Simulation summary

| formula | space group | theory | remark | mixing energy relative to BaIrRh2In4 and SrIrRh2In4 in the R-3m structure [meV/atom] |
|---|---|---|---|---|
| monoclinic BaIn8Ir2Rh4Sr | P2/m | r²SCAN+SOC | doubtful: it includes the strain energy of another functional's geometry | 1.286 |